compound	space group	system	method	volume per atom [Å^3/atom]
Tl2HfCl2Br4	No. 12	-	DFT-r2SCAN	31.4
CuScSe2	No. 122	-	SG4	23.5
CuPt3Cd8	No. 221	-	HISS	21.6
In7P2As2Sb3	No. 160	uniaxial strain ∥ [0001]: -2.4%	DFT-HSE06	30.0